- MnFe8Co3Pt4 [P4mm]: r2SCAN DOS near E$_F$ (about ±0.4 eV) 0.608 states/eV per atom, spin polarisation near the Fermi level -31.62 %, maximum local spin moment 3.228 Bohr magnetons
- PbSb$_2$S$_4$ [R$\bar{3}$m, rhombohedral]: r2SCAN+rVV10 volume per atom 24.8 Å3/atom
- CrHfCN [Fdd2, orthorhombic]: r2SCAN+rVV10 (remark: doubtful: it includes the strain energy of another functional's geometry) E − E(I$\bar{4}$m2 ordering) -9.644 meV/atom
- AgH$_4$WNTe$_4$ [I$\bar{4}$, tetragonal]: HSE06+D3 calculated E$_{gap}$ 1.09 eV